Computed values

The reaction [C5H7O2]* + Mo(C6H6)2 → [C5H7O2]Mo(C6H6)* + C6H6 at a full inhibitor layer of acetylacetone (enol) (bound by Hacac → C5H7O2* + ½ H2; 3.4 per nm²), less one molecule per cell, on clean TiN(100) (1.78 nm² periodic slab, gas held at 10 Pa) was studied in transition-state theory on r2SCAN+rVV10 (remark: not checked against measurements; a structure isn't fully relaxed; its electronic state is in doubt; the top may be a constrained point on the way into the layer; with estimated vibrations), where its log10(net TOF / s⁻¹) at 150 °C, without competing reactions equals -9.7, its log10(net TOF / s⁻¹) at 250 °C, without competing reactions equals -7.8 and its log10(net TOF / s⁻¹) at 350 °C, without competing reactions equals -6.5.
Within optB88-vdW//r2SCAN+rVV10, the reaction O-H* + HfCpCl3 → O-Hf(C5H5)Cl2* + HCl (HfCpCl3 = trichloro(cyclopentadienyl)hafnium) at a full inhibitor layer of acetylacetone (enol) (bound by Hacac + OH* → C5H7O2* + H2O; 3.3 per nm²) on amorphous HfO2 film surface with an areal OH density of 6.7/nm² (1.19 nm² surface unit cell) (remark: not checked against measurements; a surface atom is drawn up, over an unknown barrier; an unconfirmed saddle; one patch of a glass that a learned potential made) is found to have a transition-state energy relative to the separated reactants of 1.11 eV and a shift of the transition-state energy by the inhibitor, inhibited less uninhibited surface, each at its best site of 2.30 eV.
Within HSE06-D3(BJ)//r2SCAN+rVV10, MoCl5 adsorbed on (101) surface of α-cristobalite SiO2 with an areal chlorine density of 4.9 nm⁻² (1.63 nm² surface unit cell) (remark: not checked against measurements) is found to have a molecular adsorption energy, E(surface + molecule) − E(surface) − E(molecule) of -0.54 eV.
Within transition-state theory on r2SCAN+rVV10, H2 adsorbed on a full inhibitor layer of trimethoxy(phenyl)silane (bound by SiPh(OMe)3 → SiC9H13O3* + ½ H2; 1.3 per nm²) on clean W(110) (1.48 nm² surface unit cell) (remark: this method missed its lab check on layers' densities and losses; some of the layer's molecules broke further as it was packed) is found to have an E_a(molecular desorption, 250 °C) in the Arrhenius rate law of 0.01 eV, a base-10 logarithm of the Arrhenius A factor for non-dissociative desorption in s⁻¹ at 250 °C of 13.0, a decadic logarithm of the molecular desorption rate constant in s⁻¹ at 150 °C of 12.9, a decadic logarithm of the molecular desorption rate constant in s⁻¹ at 250 °C of 12.9, a decadic logarithm of the molecular desorption rate constant in s⁻¹ at 350 °C of 12.9 and a decadic logarithm of the molecular desorption rate constant in s⁻¹ at 450 °C of 12.9.